We ran a mean-field microkinetic model on r2SCAN+rVV10//rev-vdW-DF2 (worse than guessing on published processes) on thermal ALD growth of MoSi2 on the silicon-terminated (112) face of tetragonal MoSi2 by alternating exposures to Mo((CH3)3CN)2(N(CH3)2)2 (first) and SiH4 (second) (doses: 10 Pa for 2 s then 100 Pa for 10 s, with 5 s purges) (remark: this model missed its lab check; growth from the precursor alone may be false; the model has no sink for the precursor's carbon, so any that stays limits growth; saturation is unsure, as dense layers rebuild the surface; no growth of MoSi2, with solid Si3N4 favoured; that may be false, as this functional puts deposition too far uphill; not yet steady) and found that its net Mo GPC at 200 °C is 0.024 atoms/nm² and its net Si GPC at 200 °C is 0.047 atoms/nm².

We ran a mean-field microkinetic model on RPBE//rev-vdW-DF2 (worse than guessing on published processes) on thermal atomic layer deposition of Mo on Mo(110) from MoI4 and CH3CH2OH, with MoI4 dosed first (doses: 10 Pa for 2 s then 100 Pa for 10 s, with 5 s purges) (remark: this model missed its lab check; unlimited, CVD-like growth from an endless supply of gas, with solid C favoured) and found that its net Mo GPC at 400 °C is 1400 atoms/nm².

We ran a mean-field microkinetic model on r2SCAN+rVV10//rev-vdW-DF2 (worse than guessing on published processes) on thermal ALD of Mo3Si on Si-terminated Mo3Si(110) using MoOCl4 and then SiH4 (doses: 10 Pa for 2 s then 100 Pa for 10 s, with 5 s purges) (remark: this model missed its lab check; some by-products' volatility is assumed; saturation is unsure, as dense layers rebuild the surface; no growth of Mo3Si, with solid SiO2 favoured; that may be false, as this functional puts deposition too far uphill) and found that its net Mo GPC at 100 °C is 0.00 atoms/nm², its net Si GPC at 100 °C is 0.00 atoms/nm², its net Mo GPC at 200 °C is 0.00 atoms/nm² and its net Si GPC at 200 °C is 0.00 atoms/nm².